DFT results

According to r2SCAN, Ho₅Ni₂Bi (I4/mcm, #140) has an imaginary part of the interband dielectric function at 3 eV of 11 and an imaginary part of the interband dielectric function at 5 eV of 7.4.

At the r2SCAN+rVV10 level, C₁₅H₁₀BrFO₂S (P1̄, #2) shows a per-atom electron population of the occupied C(2p) states of 2.8, a carbon 2p band centre (filled states only, valence band top at zero) of -5.13 eV, a per-atom electron population of the occupied H(1s) states of 0.7, a hydrogen 1s band centre (filled states only, valence band top at zero) of -6.01 eV, a per-atom electron population of the occupied O(2p) states of 4.5 and an oxygen 2p band centre (filled states only, valence band top at zero) of -4.11 eV.

According to r2SCAN, CaV2O6 (C2/m) has a stiffness coefficient c11 of 96.7 GPa, a stiffness coefficient c12 of 57.8 GPa, a stiffness coefficient c13 of 33.5 GPa, a stiffness coefficient c22 of 217 GPa, a stiffness coefficient c23 of 46.5 GPa and a stiffness coefficient c33 of 104 GPa.

At the r2SCAN level, Sr₂NiNpS₅ (Cmc2₁, #36) shows an electron effective mass along b of 9.7 m_0, an electron effective mass along [100] of 11 m_0 and an electron effective mass along the c axis of 18 m_0.